Task: estimate the PET-OMAD-S (machine-learned potential) result for Al4AsN3 (space group P-43m).
Answer: volume 13 A^3/atom

Task: estimate the CHGNet 0.3.0 (machine-learned potential) result for CuH (space group P63mc) (+1% biaxial strain in the (10-10) plane) (remark: without LO-TO splitting).
Answer: maximum zone-center phonon frequency (no LO-TO splitting) 1143 cm-1